1. Li4CaBi2 in R-3m: DFT (r2SCAN) formation energy -0.77 eV per atom